Calculated properties

| Crystal | Space group | Functional | Remark | Enthalpy of formation [eV atom⁻¹] | expt. |
|---|---|---|---|---|---|
| hexagonal Hf8Ti | P6/mmm | GGA-PBEsol | - | 0.07 | - |
| tetragonal TiSn2O4 | P42/mbc | LDA | doubtful: it includes the strain energy of another functional's geometry | -2.38 | - |
| MgCN2 | R-3m | r2SCAN+rVV10 | - | -0.81 | formation enthalpy = -60.3 kcal/mol (298 K) |
| triclinic NbTaFeS6 | P1 | BEEF-vdW | - | -0.90 | - |
| tetragonal SnCdK2S4 | I-4 | LDA | doubtful: it includes the strain energy of another functional's geometry | -0.90 | - |
| FeCo7Pd4 | P3m1 | vdW-DF-cx | doubtful: it includes the strain energy of another functional's geometry | 0.10 | - |
| monoclinic Bi2Sb2AsP3 | Cm | r²SCAN | - | 0.07 | - |
| Sn5Se5S | C2/m | MS-PBEl | doubtful: it includes the strain energy of another functional's geometry | -0.30 | - |
| monoclinic TaTe3 | P21/m | rVV10 | - | -0.21 | - |
| rhombohedral WSiC2 | R3m | SCAN | doubtful: it includes the strain energy of another functional's geometry | 0.24 | - |
| monoclinic Mo2TiHfN4 | C2/m | PET-OMat-S (machine-learned potential) | - | -0.96 | - |
| orthorhombic Ru3NbTa | Cmcm | r2SCAN-L | doubtful: it includes the strain energy of another functional's geometry | -0.21 | - |
| orthorhombic Sn2GaAu2 | Cmc21 | PET-OMat-S (machine-learned potential) | - | -0.15 | - |
| tetragonal La2Mg3Ba | P4/mmm | HSE | doubtful: it includes the strain energy of another functional's geometry | -0.12 | - |
| orthorhombic K4Ag2SbBi | Amm2 | BEEF-vdW | - | -0.39 | - |
| Hg2Al7InSb8Te2 | Pm | N12 | - | -0.04 | - |
| tetragonal Zn2AuY3 | P4/mmm | WC | doubtful: it includes the strain energy of another functional's geometry | -0.52 | - |
| tetragonal Al5Rh4Ta | P4/mmm | HSE | doubtful: it includes the strain energy of another functional's geometry | -1.14 | - |
| HfZr2Ni4Ge2Si2 | Immm | PET-OMat-S (machine-learned potential) | - | -0.79 | - |
| tetragonal Cr5V4 | I4/mmm | GGA-PBEsol | - | -0.06 | - |
| tetragonal GaAu2CaGe | P4/nmm | r²SCAN | - | -0.54 | - |
| LiSrBi | Pnma | HSE | - | -0.97 | - |
| orthorhombic NiFeTi4 | Cmmm | r2SCAN-L | doubtful: it includes the strain energy of another functional's geometry | -0.23 | - |
| Hf4S3Se4Te | P3m1 | r²SCAN | doubtful: it includes the strain energy of another functional's geometry | -1.57 | - |